Relaxed structures from a DFT study of Hg on Ge's site in Ge (Fd-3m)

They can include metastable forms and reference structures, such as a clean host or a free molecule. Learned potentials proposed many of the starting structures, and made any amorphous part.

A periodic cell (Ge255Hg, charge -1, net moment 1 μB), relaxed in r2SCAN:
256
Lattice="-11.352 11.352 11.352 11.352 -11.352 11.352 11.352 11.352 -11.352" pbc="T T T"
Ge 11.34 11.341 -8.508
Ge 12.771 7.097 -7.097
Ge 9.923 9.924 -7.093
Ge 7.096 12.771 -7.097
Ge 8.513 5.675 -5.675
Ge 5.675 8.514 -5.675
Ge 11.353 8.514 -5.675
Ge 8.514 11.353 -5.675
Ge 7.094 4.258 -4.254
Ge 4.258 7.094 -4.254
Ge 9.935 7.095 -4.259
Ge 7.095 9.936 -4.259
Ge 11.369 5.675 -2.855
Ge 5.675 11.369 -2.854
Ge 2.84 2.84 -2.834
Ge 8.516 2.84 -2.837
Ge 5.678 5.679 -2.833
Ge 2.839 8.516 -2.837
Ge 8.516 8.516 -2.842
Ge 1.42 1.421 -1.415
Ge 7.092 1.423 -1.416
Ge 12.769 1.422 -1.415
Ge 4.259 4.259 -1.412
Ge 9.957 4.26 -1.443
Ge 15.608 4.257 -1.419
Ge 1.423 7.093 -1.416
Ge 7.101 7.102 -1.42
Ge 12.773 7.095 -1.421
Ge 9.935 9.936 -1.421
Ge 4.26 9.957 -1.443
Ge 1.421 12.77 -1.415
Ge 7.094 12.773 -1.421
Ge 4.256 15.608 -1.419
Ge 8.512 0.003 0.003
Ge 14.189 0.008 0.009
Ge 19.865 -0.001 -0.001
Ge 5.686 2.848 0.008
Ge 11.349 2.838 0.001
Ge 17.027 2.837 0
Ge 2.848 5.686 0.008
Ge 8.547 5.673 -0.033
Ge 14.188 5.674 0.002
Ge 0.002 8.513 0.003
Ge 5.673 8.548 -0.033
Ge 11.355 8.516 -0.001
Ge 2.838 11.349 0.001
Ge 8.515 11.356 -0.001
Ge 0.008 14.189 0.009
Ge 5.674 14.189 0.002
Ge 2.837 17.028 0
Ge -0.002 19.866 -0.001
Ge 1.42 -1.415 1.421
Ge 7.092 -1.416 1.424
Ge 12.769 -1.416 1.422
Ge -1.416 1.421 1.421
Ge 4.259 1.416 1.416
Ge 9.924 1.426 1.427
Ge 15.608 1.425 1.425
Ge 1.415 4.26 1.416
Ge 7.127 4.292 1.39
Ge 12.767 4.258 1.42
Ge -1.417 7.093 1.424
Ge 4.292 7.127 1.39
Ge 9.934 7.1 1.413
Ge 15.607 7.084 1.43
Ge 1.426 9.925 1.427
Ge 7.099 9.934 1.413
Ge -1.416 12.77 1.422
Ge 4.258 12.767 1.42
Ge 1.424 15.608 1.425
Ge 7.083 15.608 1.43
Ge 2.84 -2.835 2.841
Ge 8.516 -2.838 2.84
Ge 5.686 0.008 2.848
Ge 11.349 0 2.839
Ge 17.027 0 2.838
Ge -2.835 2.84 2.841
Ge 2.79 2.791 2.791
Ge 8.494 2.84 2.841
Ge 14.186 2.841 2.842
Ge 0.007 5.686 2.848
Ge 5.698 5.698 2.758
Ge 11.345 5.676 2.838
Ge 17.029 5.671 2.843
Ge -2.838 8.516 2.84
Ge 2.84 8.495 2.841
Ge 8.526 8.527 2.839
Ge 14.188 8.513 2.839
Ge 0 11.349 2.839
Ge 5.676 11.346 2.838
Ge 2.841 14.186 2.842
Ge 8.513 14.188 2.839
Ge -0.001 17.028 2.838
Ge 5.671 17.029 2.844
Ge 7.093 7.094 4.217
Ge 7.094 -4.254 4.259
Ge 4.259 -1.412 4.26
Ge 9.957 -1.443 4.261
Ge 15.608 -1.419 4.257
Ge 1.415 1.415 4.26
Ge 7.127 1.39 4.292
Ge 12.767 1.42 4.259
Ge -1.413 4.259 4.26
Hg 4.288 4.289 4.289
Ge 9.924 4.255 4.255
Ge 15.608 4.258 4.258
Ge -4.255 7.094 4.259
Ge 1.389 7.128 4.292
Ge 12.767 7.095 4.256
Ge 4.255 9.924 4.255
Ge 9.944 9.944 4.253
Ge -1.444 9.957 4.261
Ge 1.419 12.767 4.259
Ge 7.094 12.767 4.256
Ge -1.42 15.608 4.257
Ge 4.257 15.609 4.258
Ge 8.513 -5.676 5.675
Ge 11.369 -2.855 5.676
Ge 5.678 -2.834 5.679
Ge 2.847 0.008 5.687
Ge 8.547 -0.033 5.674
Ge 14.188 0.001 5.675
Ge 0.007 2.848 5.687
Ge 5.698 2.757 5.698
Ge 11.345 2.838 5.676
Ge 17.029 2.843 5.671
Ge -2.834 5.679 5.679
Ge 2.757 5.698 5.698
Ge 8.484 5.664 5.665
Ge 14.186 5.675 5.675
Ge -5.676 8.514 5.675
Ge -0.034 8.548 5.674
Ge 5.664 8.485 5.665
Ge 11.344 8.511 5.676
Ge 2.837 11.346 5.676
Ge 8.51 11.345 5.676
Ge -2.855 11.369 5.676
Ge 0.001 14.189 5.675
Ge 5.674 14.186 5.675
Ge 2.843 17.029 5.671
Ge 12.771 -7.097 7.097
Ge 4.258 -4.254 7.095
Ge 9.935 -4.26 7.096
Ge 1.423 -1.416 7.093
Ge 7.101 -1.42 7.102
Ge 12.773 -1.422 7.095
Ge -1.417 1.423 7.093
Ge 4.292 1.39 7.128
Ge 9.934 1.413 7.1
Ge 15.607 1.43 7.084
Ge 7.093 4.217 7.094
Ge -4.255 4.258 7.095
Ge 1.389 4.292 7.128
Ge 12.767 4.256 7.095
Ge -1.421 7.102 7.102
Ge 4.216 7.093 7.094
Ge 9.917 7.084 7.084
Ge 15.609 7.091 7.091
Ge -4.26 9.936 7.096
Ge 1.412 9.934 7.1
Ge 7.083 9.918 7.084
Ge 12.768 9.93 7.094
Ge -7.097 12.771 7.097
Ge -1.422 12.773 7.095
Ge 4.256 12.767 7.095
Ge 9.93 12.769 7.094
Ge 1.429 15.608 7.084
Ge 7.09 15.61 7.091
Ge 5.675 -5.676 8.514
Ge 11.353 -5.675 8.515
Ge 2.839 -2.838 8.517
Ge 8.516 -2.842 8.516
Ge 0.002 0.003 8.513
Ge 5.673 -0.033 8.548
Ge 11.355 -0.002 8.516
Ge -2.838 2.84 8.517
Ge 2.84 2.84 8.495
Ge 8.526 2.839 8.527
Ge 14.188 2.839 8.513
Ge -5.676 5.675 8.514
Ge -0.034 5.673 8.548
Ge 5.664 5.664 8.485
Ge 11.344 5.675 8.511
Ge -2.843 8.516 8.516
Ge 2.839 8.526 8.527
Ge 8.507 8.508 8.508
Ge 14.188 8.507 8.508
Ge 5.675 11.345 8.511
Ge -5.676 11.354 8.515
Ge -0.002 11.356 8.516
Ge 11.35 11.351 8.514
Ge 2.838 14.188 8.513
Ge 8.507 14.188 8.508
Ge 9.923 -7.093 9.924
Ge 7.095 -4.26 9.936
Ge 9.935 -1.421 9.936
Ge 1.426 1.426 9.925
Ge 7.099 1.413 9.935
Ge 4.255 4.255 9.925
Ge 9.944 4.253 9.945
Ge -4.26 7.095 9.936
Ge 1.412 7.099 9.935
Ge 7.083 7.084 9.918
Ge 12.768 7.094 9.93
Ge -7.094 9.924 9.924
Ge -1.422 9.936 9.936
Ge 4.252 9.944 9.944
Ge 9.93 9.93 9.93
Ge 7.093 12.769 9.93
Ge 4.26 -1.443 9.958
Ge -1.444 4.26 9.958
Ge 11.341 -8.509 11.342
Ge 2.838 0.001 11.35
Ge 0 2.838 11.35
Ge 5.676 2.838 11.346
Ge 2.837 5.676 11.346
Ge 8.51 5.675 11.345
Ge 5.675 8.511 11.345
Ge -8.509 11.341 11.342
Ge 8.514 -5.675 11.354
Ge 5.675 -2.855 11.369
Ge 8.515 -0.002 11.356
Ge -2.855 5.675 11.37
Ge -5.676 8.514 11.354
Ge -0.002 8.516 11.356
Ge 7.096 -7.097 12.772
Ge 1.421 -1.416 12.77
Ge 7.094 -1.422 12.774
Ge -1.416 1.422 12.77
Ge 4.258 1.42 12.768
Ge 1.419 4.258 12.768
Ge 7.094 4.256 12.767
Ge -7.097 7.097 12.772
Ge -1.422 7.095 12.774
Ge 4.256 7.095 12.767
Ge 9.93 7.094 12.769
Ge 7.093 9.93 12.769
Ge 0.008 0.008 14.19
Ge 5.674 0.001 14.189
Ge 2.841 2.841 14.187
Ge 8.512 2.839 14.189
Ge 0.001 5.674 14.189
Ge 5.674 5.675 14.186
Ge 2.838 8.513 14.189
Ge 8.507 8.507 14.189
Ge 4.256 -1.419 15.609
Ge 1.424 1.425 15.609
Ge 7.083 1.43 15.608
Ge -1.42 4.257 15.609
Ge 4.257 4.258 15.609
Ge 1.429 7.084 15.608
Ge 7.09 7.091 15.61
Ge 2.837 0 17.028
Ge -0.001 2.837 17.028
Ge 5.671 2.843 17.03
Ge 2.843 5.671 17.03

A periodic cell (Ge255Hg, charge -2), relaxed in r2SCAN:
256
Lattice="-11.352 11.352 11.352 11.352 -11.352 11.352 11.352 11.352 -11.352" pbc="T T T"
Ge 9.902 12.74 -9.902
Ge 8.508 8.516 -8.508
Ge 11.311 11.338 -8.5
Ge 8.5 14.15 -8.5
Ge 7.093 7.093 -7.094
Ge 12.77 7.1 -7.096
Ge 9.94 9.909 -7.071
Ge 7.07 12.779 -7.071
Ge 8.511 5.673 -5.671
Ge 14.186 5.678 -5.68
Ge 5.671 8.51 -5.672
Ge 11.346 8.494 -5.656
Ge 8.508 11.347 -5.678
Ge 5.655 14.185 -5.656
Ge 7.089 4.257 -4.256
Ge 12.772 4.256 -4.256
Ge 4.252 7.091 -4.252
Ge 7.093 9.932 -4.255
Ge 9.933 7.08 -4.242
Ge 4.242 12.772 -4.242
Ge 8.508 2.836 -2.837
Ge 14.195 2.84 -2.837
Ge 5.663 5.666 -2.828
Ge 11.351 5.666 -2.828
Ge 2.827 8.502 -2.828
Ge 8.511 8.51 -2.835
Ge 5.671 11.35 -2.835
Ge 2.827 14.19 -2.828
Ge 7.085 1.419 -1.419
Ge 12.774 1.424 -1.414
Ge 18.472 1.423 -1.414
Ge 4.231 4.253 -1.414
Ge 9.929 4.252 -1.414
Ge 15.617 4.257 -1.419
Ge 1.414 7.069 -1.414
Ge 7.089 7.094 -1.419
Ge 12.772 7.094 -1.418
Ge 4.255 9.928 -1.419
Ge 9.933 9.934 -1.421
Ge 1.413 12.767 -1.414
Ge 7.095 12.772 -1.421
Ge 4.255 15.611 -1.418
Ge 1.418 18.456 -1.419
Ge 8.508 0.001 -0.002
Ge 14.195 0.001 0.002
Ge 19.852 -0.014 0.041
Hg -0.001 2.838 0.001
Ge 5.661 2.838 0
Ge 11.351 2.838 0
Ge 17.041 2.838 0
Ge 2.851 5.689 0.041
Ge 8.508 5.675 0.002
Ge 14.195 5.675 -0.002
Ge -0.001 8.5 0
Ge 5.695 8.534 0.006
Ge 11.351 8.514 0
Ge 2.836 11.347 0.002
Ge 8.523 11.362 0
Ge -0.001 14.19 0
Ge 5.675 14.19 0
Ge 2.836 17.033 -0.002
Ge -0.001 19.88 0
Ge 1.414 -1.393 1.415
Ge 7.089 -1.418 1.419
Ge 12.772 -1.418 1.419
Ge 4.231 1.423 1.415
Ge 9.929 1.424 1.414
Ge 15.617 1.419 1.419
Ge 1.449 4.287 1.45
Ge 7.085 4.257 1.419
Ge 12.774 4.252 1.414
Ge -1.415 7.069 1.415
Ge 4.28 7.119 1.411
Ge 9.93 7.094 1.419
Ge 1.418 9.924 1.419
Ge 7.109 9.948 1.418
Ge -1.415 12.767 1.414
Ge 4.255 12.769 1.419
Ge 1.413 15.612 1.414
Ge -1.42 18.456 1.419
Ge 2.827 -2.826 2.828
Ge 8.511 -2.834 2.835
Ge 14.186 -2.842 2.841
Ge 5.663 0.01 2.828
Ge 11.351 0.01 2.828
Ge 17.03 -0.005 2.843
Ge 8.508 2.84 2.837
Ge 14.195 2.836 2.837
Ge 5.673 5.681 2.843
Ge 11.351 5.666 2.828
Ge -2.829 8.502 2.828
Ge 2.842 8.511 2.843
Ge 8.516 8.518 2.841
Ge 14.192 8.51 2.835
Ge 0.001 11.347 2.837
Ge 5.68 11.355 2.841
Ge -2.829 14.19 2.828
Ge 2.827 14.19 2.828
Ge -0.003 17.033 2.837
Ge 5.671 17.03 2.835
Ge 2.851 2.878 2.852
Ge 0.04 5.689 2.852
Ge 9.933 -1.404 4.243
Ge 1.414 1.423 4.232
Ge -1.415 4.253 4.232
Ge 12.769 7.08 4.243
Ge -4.243 12.772 4.243
Ge 4.242 15.608 4.243
Ge 7.093 -4.256 4.255
Ge 12.77 -4.258 4.262
Ge 4.252 -1.415 4.253
Ge 15.606 -1.42 4.258
Ge 7.089 1.419 4.256
Ge 12.772 1.42 4.256
Ge 4.28 4.249 4.281
Ge 9.93 4.256 4.256
Ge 15.613 4.257 4.256
Ge -4.253 7.091 4.253
Ge 1.41 7.119 4.281
Ge 7.096 7.096 4.258
Ge -1.42 9.928 4.256
Ge 4.257 9.935 4.258
Ge 9.932 9.934 4.262
Ge 1.417 12.769 4.256
Ge 7.095 12.771 4.262
Ge -1.419 15.611 4.256
Ge 8.508 -5.671 5.679
Ge 14.179 -5.686 5.689
Ge 5.671 -2.834 5.672
Ge 11.346 -2.818 5.656
Ge 2.827 0.01 5.664
Ge 8.511 0.003 5.672
Ge 14.186 -0.002 5.681
Ge -0.001 2.838 5.662
Ge 5.695 2.843 5.696
Ge 11.351 2.838 5.676
Ge -2.829 5.666 5.664
Ge 2.842 5.681 5.674
Ge 8.516 5.678 5.681
Ge 14.192 5.673 5.672
Ge -5.673 8.51 5.672
Ge 0.005 8.534 5.696
Ge 5.679 8.518 5.68
Ge 11.357 8.494 5.656
Ge -2.836 11.349 5.672
Ge 2.84 11.355 5.681
Ge 8.523 11.362 5.689
Ge -5.657 14.185 5.656
Ge -0.001 14.19 5.676
Ge 5.655 14.195 5.656
Ge 12.766 -7.099 7.121
Ge 4.254 -4.256 7.094
Ge 9.94 -4.233 7.071
Ge 1.418 -1.418 7.09
Ge 7.093 -1.417 7.094
Ge 12.77 -1.424 7.096
Ge -1.42 1.419 7.086
Ge 4.255 1.419 7.09
Ge 9.933 1.417 7.096
Ge -4.257 4.257 7.09
Ge 1.418 4.257 7.086
Ge 7.109 4.256 7.11
Ge 12.769 4.259 7.096
Ge -7.095 7.093 7.094
Ge -1.42 7.094 7.09
Ge 4.257 7.096 7.097
Ge 9.932 7.1 7.096
Ge -4.256 9.932 7.094
Ge 1.417 9.948 7.11
Ge 7.098 9.937 7.1
Ge 12.762 9.909 7.071
Ge -7.072 12.779 7.071
Ge -1.422 12.772 7.096
Ge 4.261 12.771 7.096
Ge 7.07 15.601 7.071
Ge 8.5 -8.474 8.501
Ge 5.678 -5.671 8.509
Ge 11.311 -5.663 8.501
Ge 2.834 -2.834 8.512
Ge 8.508 -2.841 8.509
Ge -0.003 0.001 8.509
Ge 5.671 0.003 8.512
Ge 11.349 -0.005 8.515
Ge -2.838 2.836 8.509
Ge 2.836 2.84 8.509
Ge 8.523 2.838 8.524
Ge -5.672 5.673 8.512
Ge 0.001 5.675 8.509
Ge 5.68 5.678 8.517
Ge 11.353 5.681 8.515
Ge -8.51 8.516 8.509
Ge -2.836 8.51 8.512
Ge 2.84 8.518 8.517
Ge 8.523 8.526 8.524
Ge -5.679 11.347 8.509
Ge -0.001 11.362 8.524
Ge 5.688 11.362 8.524
Ge -8.501 14.15 8.501
Ge 9.902 -7.065 9.903
Ge 7.07 -4.233 9.941
Ge 4.242 -1.404 9.934
Ge 9.932 -1.428 9.933
Ge 1.413 1.424 9.93
Ge 7.095 1.417 9.934
Ge -1.415 4.252 9.93
Ge 4.255 4.256 9.931
Ge 9.937 4.26 9.938
Ge -4.243 7.08 9.934
Ge 1.417 7.094 9.931
Ge 7.095 7.1 9.933
Ge -7.072 9.909 9.941
Ge -1.422 9.934 9.934
Ge 4.261 9.934 9.933
Ge 9.937 9.959 9.938
Ge -9.903 12.74 9.903
Ge 8.5 -5.663 11.312
Ge 5.655 -2.818 11.347
Ge -5.657 8.494 11.347
Ge -8.501 11.338 11.312
Ge 2.827 0.01 11.352
Ge 8.514 -0.005 11.35
Ge -0.001 2.838 11.352
Ge 5.675 2.838 11.352
Ge -2.829 5.666 11.352
Ge 2.827 5.666 11.352
Ge 8.514 5.681 11.354
Ge -0.001 8.514 11.352
Ge 5.655 8.494 11.358
Ge 7.12 -7.099 12.767
Ge 4.261 -4.258 12.771
Ge 1.417 -1.418 12.773
Ge 7.095 -1.424 12.771
Ge -1.415 1.424 12.775
Ge 4.255 1.42 12.773
Ge -4.257 4.256 12.773
Ge 1.413 4.252 12.775
Ge 7.095 4.259 12.77
Ge -7.097 7.1 12.771
Ge -1.419 7.094 12.773
Ge 4.242 7.08 12.77
Ge 7.07 9.909 12.763
Ge 5.688 -5.686 14.18
Ge 0.001 0.001 14.196
Ge 5.68 -0.002 14.187
Ge -2.838 2.84 14.196
Ge 2.836 2.836 14.196
Ge -0.003 5.675 14.196
Ge 5.671 5.673 14.193
Ge 4.257 -1.42 15.607
Ge 1.418 1.419 15.618
Ge -1.42 4.257 15.619
Ge 4.255 4.257 15.614
Ge 2.842 -0.005 17.031
Ge -0.001 2.838 17.042
Ge -1.415 1.423 18.473
Ge 0.04 -0.014 19.853
